compound	symmetry	system	functional	remark	result
Nb4TiTaGe4	P4/m	-	rVV10	doubtful: it includes the strain energy of another functional's geometry	formation energy -0.39 eV per atom
Pd4Ni2CoSb	P4/mmm	-	DFT-r2SCAN	doubtful: the run may have ended in a false, metastable or unconverged electronic or spin state	energy of mixing from CoNi6Sb and CoPd6Sb in the P4/mmm structure -1.718 meV/atom
(001) VErO4 surface	I41/a	5.5 Å film	HISS	-	ionization potential 9.12 eV
Sc5SiS5	C2/m	Y substituting for Sc (site 1 of 3), 1 in 20	HISS	-	density of states within about 0.4 eV of the Fermi level 0.179 states/eV per atom